DFT results

Q: What does r2SCAN+rVV10 give for CdZnTe₂ (I4̄2d)?
A: The max. AOFM for longitudinal acoustic waves is 17.19 10⁻¹⁵ s³/kg, the highest value of the Brillouin figure n⁷p²/(ρv) is 26.8 10⁻⁹ m² s/kg, the orientation-averaged dn/dp is -5.70 10⁻³ per GPa and the largest stress-optical coefficient is 41.7 per TPa.

Q: What does Boltzmann equation in r2SCAN, with Ga's mass set to 27 give for chalcopyrite CuGaTe₂ (temperature: 300, mass of: Ga, mass: 27.0)?
A: The average lattice thermal conductivity at 300 K (BTE, r2SCAN) with the atomic mass of one element changed is 10.87 W/m-K, the lattice thermal conductivity along the most conductive direction at 300 K (BTE, r2SCAN, atomic mass of one element changed) is 11.06 W/m-K, the lowest directional κ_L at 300 K (r2SCAN, phonon BTE, mass of one element altered) is 10.49 W/m-K, the r2SCAN-BTE phonon thermal conductivity anisotropy factor (highest/lowest direction) at 300 K after changing the atomic mass of one element is 1.05, the isotopically pure average lattice thermal conductivity at 300 K (r2SCAN, BTE, one element's mass changed) is 11.22 W/m-K and the mean phonon Γ/ω at 300 K (r2SCAN BTE, atomic mass of one species altered) is 0.98 %.